Computed values

Calculations on Ca2Ir2Si [C2/c] with r²SCAN yield a real part of the dielectric constant at a wavelength of 633 nm of 3.6 and an optical dielectric constant (imaginary part, 633 nm) of 13.

Calculations on Cu2LuO2Se2Tm [P4mm, #99] with HSE (remark: 4f levels left out) yield a calculated smallest direct gap of 2.28 eV.

With r²SCAN, we obtain for Au7Ba2Sn [P-4m2, #115] a ħω_p of 3.92 eV, an rms band velocity at the Fermi level of 6.06 ×10⁵ m/s, a ρλ of 20.8 ×10⁻¹⁶ Ω m², a minimum plasma frequency of 3.18 eV, a largest principal plasma frequency of 4.24 eV and a resistivity scaling figure of merit ρλ for the best axis of 18.2 ×10⁻¹⁶ Ω m².

Calculations on Na3NpS6U2 [C2/m, #12] with r²SCAN yield a net magnetic moment μ of 0.00 μ_B/atom.

With r²SCAN+U+rVV10, we obtain for VO(H2PO2)2·H2O [C2/c] an effective hole mass along a direction tilted 6° from the normal to the b–c plane of 7.3 m_0.

With r²SCAN, we obtain for ordered Ba0.75Ca0.25Pt2 [R3m, #160] a ħω_p (intraband, unscreened) of 3.64 eV, a lowest of the three principal unscreened plasma energies of 3.56 eV, a lowest plasmon energy ħω_pl of 11.55 eV, a solar-weighted absorptance of an optically thick sample of 45 %, a light transmittance τv of a 10 nm layer of 21 % and a width of the photon-energy range with hyperbolic dispersion of 0.00 eV.

Calculations on Zr2PdSb [P21/m] with r²SCAN yield a 4d-projected local density of states at the Fermi level per eV per zirconium atom of 1.02, a 4d-projected local density of states at the Fermi level per eV per palladium atom of 0.22, a 5s-projected local density of states at the Fermi level per eV per antimony atom of 0.010 and a 5p-projected local density of states at the Fermi level per eV per antimony atom of 0.088.

Calculations on K2PuS6Y2 [C2/m, #12] with r²SCAN+rVV10 yield a mean atomic volume of 27.8 Å³ per atom.

Calculations on ScCrTeO6 [P-31c] with r²SCAN+U yield an absolute value of eQV_zz/h at the chromium nucleus of 2.84 MHz, a highest Cr NQR frequency of 1.42 MHz, a main component Vzz of the EFG tensor at Te of 3.10 ×10²¹ V/m², a Te-site field-gradient asymmetry parameter of 0.03, a main component Vzz of the EFG tensor at O of 9.95 ×10²¹ V/m² and an O-site field-gradient asymmetry parameter of 0.89.

With r²SCAN shifted to the HSE06 gap with spin–orbit coupling, we obtain for BiK4La3S8 [R-3m, #166] a refractive index at 589 nm (E ⊥ c) of 2.53 and a refractive index nc at 589 nm of 2.31.

With r²SCAN, we obtain for Cu2Mg3PdY3 [P-62m, #189] a reflectivity at 450 nm of 46 %, a reflectivity at 550 nm of 69 %, a reflectivity at 633 nm of 66 % and a reflectivity at 650 nm of 65 %.

Calculations on C10H10ClNO [P21, #4] with r²SCAN+rVV10 shifted to the HSE06 gap yield a photon energy hν at the 1 per micron onset of direct absorption of 2.97 eV, a calculated absorption threshold measured from the band-gap energy of 0.09 eV, a photon energy hν at the 10 per micron onset of direct absorption of 3.12 eV, a direct-transition absorption coefficient α(589 nm) of 0.00 per μm and an ideal solar cell efficiency for a 0.5 μm thick absorber with direct absorption only of 4.1 %.